Computed values

Co4P4SeS3 [No. 146] by PBEsol => hole mass (harmonic mean over directions) 0.450 m_e, shear modulus (Hill average) 132.9 GPa, Young's modulus (Hill average) 317.1 GPa, highest zone-centre vibration of the computed cell 454.9 cm⁻¹, energy of mixing from CoPSe and CoPS in the P213 structure 12.22 meV/atom, Poisson's ratio (Hill average) 0.193